First-principles data

CsHoSe2 [R-3m] / PET-OMat-S (machine-learned potential) (remark: without LO-TO splitting) / top optical phonon 162 cm-1
Tl5Ir2Ba [Immm] / MACE-MPA-0 (machine-learned potential) (remark: without LO-TO splitting) / top optical phonon 179 cm-1